beta-Si3N4 (0001) surface bearing 6.0 NH2 and 6.0 NH per nm², etch step (*N)2(*NH)SiF + HF(g) + H2O(g) → (*N)(*NH)SiF2 + *NH + H2O(g) (HF breaking the Si-N back bond (to *N), with H2O as the proton's relay), 1.50 nm² cell | ωB97M-V//r2SCAN+rVV10 with a CCSD(T) cluster correction (remark: not checked against measurements) | total adsorption energy of both molecules before reaction, negative if bound: -1.18 eV | energy of the separated products relative to the separated reactants: 0.16 eV | energy of reaction from the isolated reactants to the adsorbed products, without desorption: -0.28 eV